Simulation summary

| Formula | System | Functional | Remark | Result |
|---|---|---|---|---|
| amorphous HfO2 with 6.7 OH per nm² | reaction Hf(NEtMe)4 → HfC12H32N4(H)* (in which the surface's O-H bond parts, with what it took from the surface in brackets; Hf(NEtMe)4 = tetrakis(ethylmethylamido)hafnium) at a full inhibitor layer of butanethiol (bound by BuSH + OH* → C4H9S* + H2O; 3.3 per nm²), less one molecule per cell,, 1.19 nm² cell, gas at 10 Pa | transition-state theory on HSE06-D3(BJ)//r2SCAN+rVV10 | not checked against measurements; from a constrained structure, not a true saddle; one patch of a glass that a learned potential made; the product can fall back, so it assumes a further step that takes 1 s; with estimated vibrations | log10 of the net turnover frequency in s⁻¹ at 150 °C, neglecting competing reactions 0.2; log10 of the net turnover frequency in s⁻¹ at 250 °C, neglecting competing reactions -3.3; log10 of the net turnover frequency in s⁻¹ at 350 °C, neglecting competing reactions -5.7 |
| TiN(111) capped by 1 ML O in the next-layer N positions, with one in three O bearing H | reaction O-H* + WCl5 → O-WCl4* + HCl, supercell area of 0.93 nm² | r2SCAN+rVV10 | this method missed its lab check on barriers; a lower path may exist; crowded by its periodic images; includes a surface proton's move; other bonds change too; the adsorbed molecule is an ion | reaction barrier from the adsorbed state 1.15 eV |
| clean W(110) surface | reaction C7H18NO2Si* → C3H8N* + C4H10O2Si* at a full inhibitor layer of (3-aminopropyl)triethoxysilane (bound by APTES → SiC7H18NO2* + C2H5O*; 1.3 per nm²), supercell area of 1.48 nm² | r2SCAN+rVV10 | this method missed its lab check on layers' densities and losses | kinetic barrier 0.78 eV |
| amorphous SiO2 with 4.1 OH per nm² | reaction O-H* + Ru(EtCp)2 → O-Ru(EtCp)* + EtCpH (Ru(EtCp)2 = bis(ethylcyclopentadienyl)ruthenium) at a full inhibitor layer of tris(dimethylamino)(methyl)silane (bound by SiMe(NMe2)3 + H* → SiC5H15N2* + C2H7N; 1.4 per nm²), less one molecule per cell,, 1.45 nm² cell, gas at 10 Pa | transition-state theory on HSE06-D3(BJ)//r2SCAN+rVV10 | not checked against measurements; one patch of a glass that a learned potential made; the slab has a lower form; with estimated vibrations | log10 of the net turnover frequency in s⁻¹ at 250 °C, neglecting competing reactions -11.9; log10 of the net turnover frequency in s⁻¹ at 350 °C, neglecting competing reactions -9.9 |